First-principles data

According to RPBE, oxygen diffusion along the Σ11 (113)[1-10] symmetric tilt grain boundary in face-centered cubic silver (remark: the same calculation in r2SCAN missed its lab check) has an O_i migration barrier, [1-10] direction of 0.58 eV and an O_i migration barrier, [33-2] direction of 0.60 eV.
At the RPBE level, O diffusion along the coincidence interface between Ir (111) and the (0001) face of β-Si3N4 (25:3 supercell match, relative rotation 30°, with the strain (3.2% and 3.2%) applied to Si3N4) (remark: the same calculation in r2SCAN missed its lab check; an idealized interface; metastable, as the host can rebuild around the defect; some host atoms leave their sites in the lowest form) shows an O_i migration barrier, [-101] direction of 2.30 eV and an O_i migration barrier, [1-21] direction of 2.30 eV.
At the RPBE level, O interface diffusion at the Ir(111) ∥ α-Al2O3(0001) CSL interface (Al-terminated) (3:1 supercell match, relative rotation 30°, with the strain (-1.1% and -1.1%) applied to Al2O3) (remark: the same calculation in r2SCAN missed its lab check; an idealized interface; the cell's two interfaces act on each other across the thin layer) shows an O_i migration barrier, [-101] direction of 0.92 eV and an O_i migration barrier, [1-21] direction of 0.92 eV.
According to RPBE, O diffusion along the Σ5(310)[001] symmetric tilt GB in bcc W (remark: the same calculation in r2SCAN missed its lab check) has an O_i migration barrier, [001] direction of 0.79 eV and an O_i migration barrier, [1-30] direction of 1.31 eV.